DFT results

formula & space group & case & method & remark & result \\
\hline
4H-silicon carbide & - & Mn_{Si} defect, site 2a, first coordination shell 4 × C, average site–C distance 1.88 Å & r2SCAN & - & no. of unpaired e⁻ (charge +1) 2; no. of unpaired e⁻ (charge 0) 3; no. of unpaired e⁻ (charge -1) 4; no. of unpaired e⁻ (charge -2) 5; local magnetic moment on the Mn atom in charge state +1, within its PAW sphere 2.24 μB; local magnetic moment on the Mn atom in charge state 0, within its PAW sphere 2.90 μB \\
Ta₃N₅ (tantalum(V) nitride) & #63 & Ru_{Ta} defect, Wyckoff position 8f, coordinated by 6 N at 2.09 Å on average & r2SCAN & the spin is unsure & no. of unpaired e⁻ (charge +3) 2; no. of unpaired e⁻ (charge 0) 3; no. of unpaired e⁻ (charge -1) 2; no. of unpaired e⁻ (charge -2) 1; no. of unpaired e⁻ (charge -3) 0.0; local magnetic moment on the Ru atom in charge state +3, within its PAW sphere 1.41 μB \\
magnesium aluminate spinel & #227 & La_{Mg} defect & r2SCAN & - & no. of unpaired e⁻ (charge +1) 0.0; no. of unpaired e⁻ (charge 0) 1 \\
rhombohedral yttrium oxyfluoride & #166 & P_{F} defect & r2SCAN & - & no. of unpaired e⁻ (charge +6) 0.0; no. of unpaired e⁻ (charge +4) 0.0; no. of unpaired e⁻ (charge +2) 0.0; no. of unpaired e⁻ (charge 0) 0.0; no. of unpaired e⁻ (charge -1) 1; no. of unpaired e⁻ (charge -2) 0.0 \\
ferroelectric lithium niobate & #161 & Ga_{Li} defect & r2SCAN & - & no. of unpaired e⁻ (charge +2) 0.0; no. of unpaired e⁻ (charge +1) 1 \\
wurtzite BeO & P63mc & Ge on Be's site & r2SCAN & - & no. of unpaired e⁻ (charge -4) 0.0; local magnetic moment on the Ge atom in charge state +1, within its PAW sphere 0.27 μB; local magnetic moment on the Ge atom in charge state -1, within its PAW sphere 0.35 μB; local magnetic moment on the Ge atom in charge state -3, within its PAW sphere 0.32 μB \\
Al₇BN₈ & #8 & Mgᵢ defect, ordered phase of the alloy & r2SCAN & a lower state may be missing; the guest may have taken a host atom's site & no. of unpaired e⁻ (charge +1) 1; no. of unpaired e⁻ (charge 0) 0.0; local magnetic moment on the Mg atom in charge state +1, within its PAW sphere 0.01 μB \\
ZnInGaO₄ (indium gallium zinc oxide) & #160 & Ba_{Zn} defect & r2SCAN & - & no. of unpaired e⁻ (charge +1) 1; no. of unpaired e⁻ (charge 0) 0.0 \\
c-boron nitride & - & Zr_{B} defect & r2SCAN & - & no. of unpaired e⁻ (charge +1) 0.0; no. of unpaired e⁻ (charge 0) 1; local magnetic moment on the Zr atom in charge state 0, within its PAW sphere 0.61 μB \\
alpha-GeTe & R3m & B on Ge's site & r2SCAN+rVV10 & - & no. of unpaired e⁻ (charge +1) 0.0; no. of unpaired e⁻ (charge 0) 1; no. of unpaired e⁻ (charge -1) 0.0; local magnetic moment on the B atom in charge state 0, within its PAW sphere 0.29 μB \\
rutile GeO2 & P42/mnm & N on O's site & r2SCAN & - & no. of unpaired e⁻ (charge 0) 1; no. of unpaired e⁻ (charge -1) 0.0; local magnetic moment on the N atom in charge state 0, within its PAW sphere 0.61 μB \\
hexagonal cadmium selenide & - & Nᵢ defect & r2SCAN+rVV10 & the spin is unsure; a lower state may be missing & no. of unpaired e⁻ (charge +1) 2; no. of unpaired e⁻ (charge 0) 1; no. of unpaired e⁻ (charge -1) 0.0; local magnetic moment on the N atom in charge state +1, within its PAW sphere 0.71 μB; local magnetic moment on the N atom in charge state 0, within its PAW sphere 0.51 μB \\
α-SnO & P4/nmm & Hf on Sn's site & r2SCAN+rVV10 & the spin is unsure & no. of unpaired e⁻ (charge +1) 1; local magnetic moment on the Hf atom in charge state +1, within its PAW sphere 0.30 μB \\
B4C & Cm & interstitial P & r2SCAN & the spin is unsure; a lower state may be missing & no. of unpaired e⁻ (charge +3) 0.0; no. of unpaired e⁻ (charge +2) 1; no. of unpaired e⁻ (charge +1) 0.0; no. of unpaired e⁻ (charge 0) 1; no. of unpaired e⁻ (charge -1) 0.0; no. of unpaired e⁻ (charge -3) 0.0 \\
HfO₂ (hafnium oxide) & #29 & Y_{Hf} defect & r2SCAN & - & no. of unpaired e⁻ (charge +1) 0.0; no. of unpaired e⁻ (charge 0) 1; no. of unpaired e⁻ (charge -1) 0.0 \\
tungstenite (tungsten disulfide) & #194 & Sr_{W} defect & r2SCAN+rVV10 & a lower state may be missing; the spin is unsure & no. of unpaired e⁻ (charge -1) 1; local magnetic moment on the Sr atom in charge state -1, within its PAW sphere 0.05 μB \\
hexagonal La2O3 & P-3m1 & Se on O's site, on the 1a site with 6 La + 6 O neighbours at a mean 2.94 Å & r2SCAN & - & no. of unpaired e⁻ (charge 0) 0.0; no. of unpaired e⁻ (charge -1) 1; local magnetic moment on the Se atom in charge state -1, within its PAW sphere 0.00 μB \\
zinc-blende boron phosphide & #216 & Fe_{B} defect & r2SCAN & - & no. of unpaired e⁻ (charge +1) 0.0; no. of unpaired e⁻ (charge 0) 1; local magnetic moment on the Fe atom in charge state 0, within its PAW sphere 0.72 μB \\
HfZrO₄ (HZO) & #4 & N_{O} defect, ordered alloy, lattice site 2a, coordination shell Zr ×2, Hf ×1, O ×1 at avg. 2.21 Å & r2SCAN & - & no. of unpaired e⁻ (charge +5) 0.0; no. of unpaired e⁻ (charge +4) 1; no. of unpaired e⁻ (charge +3) 0.0; no. of unpaired e⁻ (charge +2) 1; no. of unpaired e⁻ (charge +1) 0.0; no. of unpaired e⁻ (charge 0) 1 \\
α-quartz SiO2 & P3221 & S on O's site & r2SCAN & - & no. of unpaired e⁻ (charge +1) 1; no. of unpaired e⁻ (charge 0) 0.0; no. of unpaired e⁻ (charge -2) 0.0; local magnetic moment on the S atom in charge state +1, within its PAW sphere 0.52 μB \\
ZrSiO4 & I41/amd & interstitial Cu & r2SCAN & the spin is unsure; a lower state may be missing & no. of unpaired e⁻ (charge +3) 2; no. of unpaired e⁻ (charge +2) 1; no. of unpaired e⁻ (charge +1) 0.0; no. of unpaired e⁻ (charge 0) 1; no. of unpaired e⁻ (charge -1) 0.0; local magnetic moment on the Cu atom in charge state +3, within its PAW sphere 0.89 μB \\
zinc-blende GeSi & F-43m & Ca on Ge's site & r2SCAN & - & no. of unpaired e⁻ (charge 0) 0.0; no. of unpaired e⁻ (charge -1) 1; no. of unpaired e⁻ (charge -2) 0.0; local magnetic moment on the Ca atom in charge state -1, within its PAW sphere 0.04 μB \\
B-Ta2O5 & C2/c & Ba on Ta's site & r2SCAN & the spin is unsure & no. of unpaired e⁻ (charge 0) 1; no. of unpaired e⁻ (charge -1) 0.0; no. of unpaired e⁻ (charge -3) 0.0 \\
monoclinic ZrO2 & P21/c & Au on Zr's site & r2SCAN & the spin is unsure & no. of unpaired e⁻ (charge +1) 0.0; no. of unpaired e⁻ (charge -1) 0.0; no. of unpaired e⁻ (charge -2) 1; no. of unpaired e⁻ (charge -3) 0.0; local magnetic moment on the Au atom in charge state -2, within its PAW sphere 0.51 μB \\